We ran r2SCAN+rVV10 on the Al-on-Hf substitutional defect at a head-to-tail 90° domain wall parallel to (011) in polar o-phase (Pca21) HfO2 (b↔c twin, operation (a,c,b), charge state -1, defect at (0.5, 0.5, 0) in the nonpolar parent cell, one defect per 74 Å² of domain wall) and found that its shortest aluminum bond at the most stable domain-wall position is 1.83 Å, its net Bader charge of Al at its preferred position at the wall is 2.59 e, its min. Al bond length (preferred domain) is 1.91 Å and its AIM charge of Al (Bader partitioning) in the domain of lowest energy is 2.60 e.
When TaN (tantalum nitride) (P-6m2, hexagonal) (WC-type phase, under pure shear stress on (11-22) along [-1-123]) is calculated with r2SCAN meta-GGA, the deformation energy (21% strain in shear) is 476.0 meV per atom, the deformation energy (24.5% strain in shear) is 644.7 meV per atom, the deformation energy (28% strain in shear) is 832.1 meV per atom, the deformation energy (29.8% strain in shear) is 927.9 meV per atom and the deformation energy (31.5% strain in shear) is 1029.2 meV per atom.
We ran HSE06 hybrid DFT on the C interstitial (C_{i}) in GaSb (gallium antimonide) (remark: an unsure finite-size correction; a lower state may be missing; spin-orbit coupling matters here, and is left out; this method missed its lab check) and found that its donor level (+1/0) above Ev is 0.13 eV and its donor level (+1/0) below Ec is 0.74 eV.
When initially clean, siloxane-capped alpha-quartz SiO2(0001) after adsorption of 3.5 × 10¹⁴ HCl molecules/cm² (surface unit cell of 1.44 nm²) is calculated with r2SCAN+rVV10 (remark: a rebuilt layer, which a real surface needn't reach), the ⟨q_Bader⟩ before modification, surface Si sites taking up 1 added Cl is 3.35 e, the mean net atomic charge (Bader) after modification, surface Si with 1 added Cl neighbours is 3.29 e, the initial mean bond distance to back-bonded O neighbors, intact bonds, for surface Si that takes up 1 added Cl is 1.605 Å and the average backbond length to O after the modification for surface Si bound to 1 of the added Cl (intact backbonds only) is 1.614 Å.
When the elementary step *RhCl(PF3)2 + *SiCl3 → *Rh(PF3)2 + *SiCl4 on the Si-terminated RhSi(011) surface (MnP structure, b < a < c) is calculated with optB88-vdW//rev-vdW-DF2 (remark: this method puts whole depositions too far uphill), the ΔEr (each adsorbed species calculated separately) is 0.76 eV.
When an O atom (bonded to 2 In and 2 Zn at 2.09 to 2.17 Å) in amorphous indium-zinc oxide (1:3 In:Zn) (pristine structure from quench run 1) is calculated with r2SCAN with semicore states (remark: such values missed their lab check; a learned potential made the glass), the ¹⁷O quadrupole coupling C_Q (eQV_zz/h) is 4.25 MHz.
When Bi on Zr's site in monoclinic ZrO2 (P21/c) is calculated with G0W0@r2SCAN + r2SCAN relaxation energies (remark: spin-orbit coupling matters here, and is left out; the host's gap may be too narrow; not converged with the cell's size; not checked against measurements), the transition level (+1/-1) above Ev is 1.90 eV.
We ran ωB97X-D3(BJ) on gaseous SnCl3(NHtBu) (name: (tert-butylamido)trichlorotin) and found that its distance between the central Sn atom and a coordinating Cl atom is 2.293 Å, its Sn–N interatomic distance is 1.976 Å, its θ_min(Cl–Sn–Cl) is 105 °, its largest chlorine–tin–chlorine bond angle is 108 °, its smallest Cl–Sn–N bond angle is 106 ° and its largest Cl–Sn–N bond angle is 117 °.
We ran harmonic transition-state theory on r2SCAN+rVV10//rev-vdW-DF2 on the reaction IrH(PF3)* → IrH* + PF3* on Si-terminated IrSi(011) (axes b < a < c) (remark: the same calculation in rev-vdW-DF2 missed its lab check on barriers; a much lower path may exist; only an estimate, as no saddle converged) and found that its log10 of the forward rate coefficient in s⁻¹ at 200 °C is -9.2, its log10 of the forward rate coefficient in s⁻¹ at 300 °C is -5.4, its log10 of the forward rate coefficient in s⁻¹ at 400 °C is -2.7 and its log10 of the backward rate constant in site⁻¹ s⁻¹ at 300 °C and unit coverages is 4.2.
When the reaction Si-H* + AsH3 → Si-AsH2* + H2 on Si(100)-(2×1):H with one H per dimer atom (1.18 nm² surface unit cell) is calculated with optB88-vdW//r2SCAN+rVV10 (remark: not checked against measurements), the reaction energy from the separated reactants to the adsorbed products is -0.52 eV, the reaction energy from the separated reactants to the separated products is -0.48 eV and the E_des of the gaseous product is 0.04 eV.
We ran HSE06-D3//r2SCAN+rVV10 on SiMe4 adsorbed on amorphous InGaZnO4 with 6.9 OH per nm² (intact molecule, surface coverage 0.86 nm^-2) (remark: not checked against measurements; one small patch, and a learned potential made the glass; the surface is metastable, as it has a lower form) and found that its adsorbate binding energy Eb (more negative = stronger binding) is -0.69 eV.
When [100](010) slip in NbP (niobium phosphide) (I41md, tetragonal) (glide plane in the 1.67 Å interlayer gap) is calculated with r2SCAN meta-GGA (remark: not checked against measurements), the unstable SFE with both in-plane and out-of-plane relaxation is 2201 mJ/m² and the fraction of the full slip at which the generalized stacking fault energy peaks, also relaxed laterally is 0.42.
We ran r2SCAN+rVV10 with PBEsol's Born charges and ε∞ on (La, Sc) co-substituted perovskite SrTiO3 (1 La on Sr sites and 1 Sc on Ti sites per 8 formula units) (one quasi-random cell, stress-free, space group R3, pseudocubic axes a ≤ b ≤ c, single domain at 0 K and fixed strain) (remark: this method missed its lab check; seems to include a switch that may be irreversible; the cell is polar, so this may be a frozen ferroelectric's response; omits the quantum motion that keeps real SrTiO3 non-polar) and found that its dielectric constant along c between fields of ±1 MV/cm is 215, its field-induced polarisation along c at 1 MV/cm, stiffer sense is 7.45 μC/cm², its stored energy density at 1 MV/cm along c (stiffer field polarity) is 3.31 J/cm³, its electric polarisation induced by a 1 MV/cm field in the more polarisable sense of the c axis is 30.49 μC/cm² and its c-axis energy storage density (ESD) at 1 MV/cm for the softer polarity is 7.03 J/cm³.
We ran ωB97M-V/SMD//B3LYP-D4 on the wet-etch step in which aqueous HF and H3O⁺ together break the Si-N bond of SiH2(NH2)-NHSiH3 (a cluster representing high-hydrogen-content nitride or polysilazane) (microsolvated by 3 additional H2O, c(preassociated etchant) = 1 mol/L, associative path) (remark: this method missed its lab check) and found that its G_rel of the 4th intermediate (adduct, 25 °C, separated reactants as reference) is -84.1 kJ mol⁻¹ and its relative Gibbs energy of the post-reaction complex (25 °C, separated reactants as zero) is -113.8 kJ mol⁻¹.
We ran PBE0-D3(BJ)/SMD//B3LYP-D4 on the formation of H2O and Si(OH)2(SiH3)(OSiH3) from H2O2 and SiH(OH)(SiH3)(OSiH3) in aqueous solution (non-ionized species at 1 mol·L⁻¹ in pure water, solvent not modeled explicitly) (remark: checked against only a few measurements) and found that its change in Gibbs energy on reaction at 25 °C is -442.2 kJ mol⁻¹.
We ran r2SCAN+rVV10 on the etch step (*N)2(*NH)Si(NH2) + HF(g) + HF(g) → (*N)2SiF(NH2)···*NH2 + HF(g) (HF adding across the Si-N back bond (to *NH), with a second HF as the proton's relay) on β-Si3N4(0001) with 6.0 NH2 and 6.0 NH per nm² (1.50 nm² cell) (remark: the saddle covers only part of the step) and found that its q_Bader(Si, reacting atom) at the TS is 3.21 e and its q_Bader(N, reacting atom) at the TS is -1.97 e.
We ran rev-vdW-DF2 on H migration (inward) at CoSi2(111) (Si termination) (H overlayer of areal density 10.1 nm⁻² (5 atoms per cell), most weakly held atom penetrating from its optimal site no more than 2.58 Å beneath the surface to its optimal site 2.58 to 5.16 Å beneath it, remainder left adsorbed) (remark: not checked against measurements; the thin clean slab is slightly more stable with its upper planes slid) and found that its overall energy barrier without zero-point correction is 0.23 eV, its zero-point energy (ZPE) contribution to the activation barrier is -0.02 eV and its frequency factor at 300 °C is 7.7e+12 s⁻¹.
We ran r2SCAN meta-GGA on monoclinic ZrO2, space group P21/c, with Y on 6.25% and Ta on 6.25% of cation sites (film constrained in plane to the (001) net of the polar phase, biaxially strained by 0%, own lowest-energy orientation, alloy modeled by one Zr28Y2Ta2O64 SQS) (remark: not checked against measurements) and found that its relative energy with respect to the ferroelectric Pca2_1 film is -37.7 meV per formula unit.
We ran BEEF-vdW on rescaled rev-vdW-DF2 geometries on a single hafnium solute atom on a substitutional site 3.9 Å below the (100) surface of palladium (remark: the same calculation in rev-vdW-DF2 missed its lab check on pure metals) and found that its formation energy of substitutional Hf on the Pd site (referenced to the elemental solids) is -4.05 eV.
We ran HSE06 hybrid DFT on Co on Ga's site in β-Ga2O3 (C2/m) (charge +1, spin 1/2, on the Ga site with 6 O at a mean 2.00 Å, about Cs symmetry, nucleus: Ga with 4 O at 1.83 to 1.91 Å, 3.4 Å from the atom with the most spin, mean of 2 alike) (remark: the isotropic part lacks core polarization) and found that its A_iso(⁶⁹Ga) is 7.41 MHz and its Ga-69 dipolar hyperfine constant A_dip (A∥ = A_iso + 2A_dip) is 0.62 MHz.
When an interstitial Ru solute atom in hydrogenated amorphous silicon carbonitride SiCN:H (39% H) (charge state +3, EF at midgap, averaged over the lowest-energy site of each cell) is calculated with HSE06 on r2SCAN geometries (remark: not checked against measurements; the glass is a bond-switching model; charge or spin leaves the guest in some cells; an electronic state is unsure; the glass settled further in some cells), the insertion energy relative to an isolated Ru atom is 1.79 eV.
We ran r2SCAN-D4//ωB97X-D3(BJ) on the gas-phase dissociation Hf(NMe2)3(OiPr) → Hf(NMe2)3 + OiPr (remark: not checked against measurements) and found that its bond cleavage energy at 0 K is 5.14 eV.
We ran r2SCAN+rVV10 on the reaction MoOF4 → MoOF3* + F* at a full inhibitor layer of acetylacetone (enol) (bound by Hacac + OH* → C5H7O2* + H2O; 3.6 per nm²), less one molecule per cell, on amorphous Al2O3 surface bearing 7.2 OH groups per nm² (1.11 nm² surface unit cell) (remark: not checked against measurements; from a constrained structure, not a true saddle; one patch of a glass that a learned potential made; the slab has a lower form; the true top may be higher) and found that its ΔETS (vs. separated reactants) is -0.97 eV, its energy barrier with respect to the adsorbed state is 0.32 eV and its ΔETS = ETS(with inhibitor) − ETS(without inhibitor), best site on each surface is -0.28 eV.
We ran transition-state theory on rev-vdW-DF2//r2SCAN+rVV10 (no better than guessing on published processes) on the initial uptake of tetrakis(ethylmethylamido)hafnium after the inhibitor acetic acid (100 Pa; a full layer wherever it stays) on pair of bare Cu(111) and, as its reference, amorphous SiO2 with 4.1 OH/nm² (precursor partial pressure 10 Pa) (remark: this method missed its lab check on sticking probabilities; first steps on ideal surfaces, not a film's selectivity; one patch of a glass that a learned potential made; the slab has a lower form; this approach missed its lab check on selectivity; uptake on Cu(111) is rough; uptake on SiO2 is rough) and found that its base-10 logarithm of the uptake rate on Cu(111) relative to SiO2 at 150 °C is -23.8.
When an N atom (bonded to 3 Si at 1.76 to 1.82 Å; 3.3 Å from the defect's centre; 1.5 Å into the amorphous Si3N4 from the interface at the N face (000-1) of Al0.25Ga0.75N) at an N vacancy (charge +1; 1.4 Å into the amorphous Si3N4 from the interface at the N face (000-1) of Al0.25Ga0.75N) in a stack of Al0.25Ga0.75N with Si3N4 films on its polar faces is calculated with PBEsol ΔSCF on HSE06 geometries (remark: atoms' shifts narrowly missed their lab check; one small model of the interface; atoms move off their sites; includes this model's interface dipole), the N 1s binding energy shift referenced to the average in the interior of defect-free Al0.25Ga0.75N is 0.55 eV, the initial-state contribution to the N 1s core-level shift relative to the mean line position inside defect-free Al0.25Ga0.75N is 0.23 eV and the N 1s final-state shift vs. the average peak position in the interior of the pristine Al0.25Ga0.75N is 0.32 eV.
When the gas-phase reaction Si(CH3)3(N(CH3)2) + SiH(OSiH3)3 → Si(CH3)3(Si(OSiH3)3) + HN(CH3)2 (second reactant: a molecular model of a hydride; surface modeled: silica) is calculated with ωB97X-D3(BJ), the length of the reacting Si–N bond in the first reactant is 1.74 Å, the BO_Mayer(Si–N) of the reacting bond in reactant 1 is 1.07, the Hirshfeld charge q_Si in reactant 1 is 0.41 e, the reacting H-Si bond distance in reactant 2 is 1.47 Å and the Mayer bond index for the H-Si bond that reacts in the second reactant is 0.97.
When a P-on-Ga substitution (PGa) in GaN (gallium nitride) (+2 charge state, excluding phonon scattering by free carriers, isotropic average) is calculated with HSE06 (partly with r2SCAN force constants) + T-matrix and Boltzmann transport (remark: the same calculation in r2SCAN missed its lab check on dopants that give free carriers; the defect's scattering is probably a little low), the lattice thermal conductivity at 300 K for a defect concentration of 1 × 10¹⁷ cm⁻³ is 238 W/m·K, the lattice thermal conductivity at 300 K for a defect concentration of 1 × 10¹⁸ cm⁻³ is 235 W/m·K, the lattice thermal conductivity (LTC) with 1 × 10^19 defects/cm^3 at T = 300 K is 214 W/m·K, the 300 K lattice thermal conductivity at a defect density of 1E20 cm-3 is 149 W/m·K and the lattice part of the thermal conductivity at 300 K with 1 × 10²¹ defects per cm³ is 74.5 W/m·K.
We ran B3LYP-D4/C-PCM on the second transition state for hydrolysis of the Si–O bond in the SiO2 cluster model Si(OH)F2-OSi(OH)3 in water (3 further explicit waters, in pure water, associative path; at this point: H transfer) and found that its d(Si–O) for the bond to the leaving group is 1.651 Å and its magnitude of the imaginary vibrational frequency is 334 1/cm.
We ran scalar-relativistic LDA on an isolated neutral Sb–Ta atom pair (lowest electronic state found, relative to the separated-atom limit) (remark: not checked against measurements) and found that its interaction energy at a separation of 0.9 Å is 443.1 eV and its interaction energy at a separation of 1 Å is 280.7 eV.
When CH3CH2CH2(ads) → CH3CHCH2(ads) + H(ads) on the Mo(111) surface is calculated with r2SCAN+rVV10//rev-vdW-DF2 (remark: the same calculation in rev-vdW-DF2 missed its lab check), the energy barrier for the surface reaction from the adsorbed initial state is 0.44 eV.
We ran PBEsol on r2SCAN geometries on Ti_Rh at the ISF on the (111) plane in Rh (rhodium) (Fm-3m, cubic) (remark: not checked against measurements) and found that its segregation energy at the site closest to the fault plane (negative = bound) is -0.188 eV.
We ran HSE06-D3(BJ)//r2SCAN+rVV10 on HfI4 adsorbed on a full inhibitor layer of ethanol (bound by EtOH + OH* → C2H5O* + H2O; 5.9 per nm²) on amorphous HfO2 surface bearing 6.7 OH groups per nm² (1.19 nm² surface unit cell) (remark: not checked against measurements; one patch of a glass that a learned potential made) and found that its E_ads of the molecule (negative = bound) is -1.08 eV.